Simulation summary

At the HSE level, Mo2GaC (R3m) shows an average DOS within approximately ±0.2 eV of the Fermi level of 0.344 states/eV per atom and an average Fermi velocity of 6.361 10⁵ m/s.
At the GGA-PBEsol level, Sr2Ga2Bi (Cmmm) (+3% biaxial strain in the (001) plane) shows an average DOS within approximately ±0.2 eV of the Fermi level of 0.600 states/eV per atom, an energy difference ΔE with respect to the unstrained lattice of 7.300 meV/atom and an avg. in-plane stress (+ = tension) of 0.696 GPa.
At the r²SCAN level, full-Heusler MnFe2Si (+3% biaxial strain in the (001) plane, other dimensions held) (remark: doubtful: the run may have ended in a false, metastable or unconverged electronic or spin state) shows an average DOS within approximately ±0.2 eV of the Fermi level of 1.009 states/eV per atom, an average Fermi velocity of 2.540 10⁵ m/s, a spin polarization around the Fermi energy of -26.49 %, a maximum spin magnetic moment on a single atom of 2.314 μ_B and an avg. in-plane stress (+ = tension) of 3.728 GPa.
At the r²SCAN level, PtLi8 (I4/mmm) (-3.6% biaxial strain in the (001) plane, other dimensions held) shows an average DOS within approximately ±0.2 eV of the Fermi level of 0.363 states/eV per atom.
At the HSE level, LaPdSi2 (Cmcm) (remark: doubtful: the k-mesh, or the interpolation on it, may be too coarse) shows an average DOS within approximately ±0.2 eV of the Fermi level of 0.335 states/eV per atom.
According to GGA-PBEsol, Ti3Mo2Cu (P4/mmm) has an average DOS within approximately ±0.2 eV of the Fermi level of 1.092 states/eV per atom.
At the OFR2 level, SrCoNi4 (P-6m2) (on the lattice of SrPtNi4) shows an average DOS within approximately ±0.2 eV of the Fermi level of 1.376 states/eV per atom, a spin polarization around the Fermi energy of -78.39 % and a maximum spin magnetic moment on a single atom of 1.843 μ_B.
At the HSE level, AgZnBi (C2/m) (-1.2% biaxial strain in the (010) plane) shows an average DOS within approximately ±0.2 eV of the Fermi level of 0.220 states/eV per atom, an energy difference ΔE with respect to the unstrained lattice of 1.437 meV/atom and an avg. in-plane stress (+ = tension) of -0.864 GPa.
At the HSE level, TiNbPb2As2 (P4mm) shows an average DOS within approximately ±0.2 eV of the Fermi level of 0.271 states/eV per atom.
According to vdW-DF3-opt1, Hg2InGa4 (C2/m) has an average DOS within approximately ±0.2 eV of the Fermi level of 0.408 states/eV per atom.
According to BEEF-vdW, PtAgRu6 (P4/mmm) (on the lattice of PtAgCu6) has an average DOS within approximately ±0.2 eV of the Fermi level of 1.265 states/eV per atom.
According to WC, Hf2NiAl3 (R-3m) has an average DOS within approximately ±0.2 eV of the Fermi level of 0.878 states/eV per atom.
According to DFT-LDA, TiPt2Se3Te3 (P3m1) has an average DOS within approximately ±0.2 eV of the Fermi level of 0.443 states/eV per atom.
At the r²SCAN level, La3Pb7 (Cmmm) shows an average DOS within approximately ±0.2 eV of the Fermi level of 0.458 states/eV per atom, a G_VRH of 26.01 GPa, a VRH Young's modulus of 66.56 GPa, a Poisson's ratio from the Hill-averaged bulk and shear moduli of 0.279, a longitudinal wave speed cL in a polycrystal of 2.923 km s⁻¹ and a polycrystalline shear wave velocity of 1.617 km s⁻¹.
At the GGA-PBEsol level, NiAl2 (C2/m) (+1.5% biaxial strain in the (100) plane, other dimensions held) shows an average DOS within approximately ±0.2 eV of the Fermi level of 0.423 states/eV per atom, an energy difference ΔE with respect to the unstrained lattice of 4.923 meV/atom and an avg. in-plane stress (+ = tension) of 3.943 GPa.
At the MS-B86bl level, WCrOs (Imma) shows an average DOS within approximately ±0.2 eV of the Fermi level of 0.835 states/eV per atom.
According to HSE, Nb3W (Immm) has an average DOS within approximately ±0.2 eV of the Fermi level of 0.829 states/eV per atom, an average Fermi velocity of 5.399 10⁵ m/s, a G_VRH of 32.56 GPa, a VRH Young's modulus of 92.91 GPa, a Poisson's ratio from the Hill-averaged bulk and shear moduli of 0.427 and a longitudinal wave speed cL in a polycrystal of 4.782 km s⁻¹.
At the WC level, Ta2GaGe (P63/mmc) shows an average DOS within approximately ±0.2 eV of the Fermi level of 0.580 states/eV per atom.
According to r²SCAN, ordered In1.5Al0.5NSb (Pmm2) has an average DOS within approximately ±0.2 eV of the Fermi level of 0.272 states/eV per atom.
At the r²SCAN level, Na5CuN2 (I4/mmm) (+0.5% uniaxial strain along [001]) shows an average DOS within approximately ±0.2 eV of the Fermi level of 0.380 states/eV per atom, an energy difference ΔE with respect to the unstrained lattice of 0.213 meV/atom and a uniaxial normal stress (compression negative) of 0.572 GPa.
According to rMGGAC, Mn3PbGe2 (P6/mmm) has an average DOS within approximately ±0.2 eV of the Fermi level of 0.688 states/eV per atom, a spin polarization around the Fermi energy of 0.12 % and a maximum spin magnetic moment on a single atom of 2.919 μ_B.
According to DFT-LDA, TiPtS3Te (P3m1) has an average DOS within approximately ±0.2 eV of the Fermi level of 0.414 states/eV per atom.
At the HSE level, indium mononitride (InN) (P-6m2) shows an average DOS within approximately ±0.2 eV of the Fermi level of 0.061 states/eV per atom.
At the r2SCAN+rVV10 level, SrTaO3 (Pm-3m) (on the lattice of SrVO3) shows an average DOS within approximately ±0.2 eV of the Fermi level of 0.182 states/eV per atom.